Computed values

## gas-phase dissociation CF3CH2CF3⁻ (rearranged) → CF3CH2CF2 + F⁻, parent molecule: 1,1,1,3,3,3-hexafluoropropane
ωB97M-V//ωB97X-D3(BJ) results
remark: not checked against measurements; the ion is at best metastable
dissociation energy at 0 K: 1.51 eV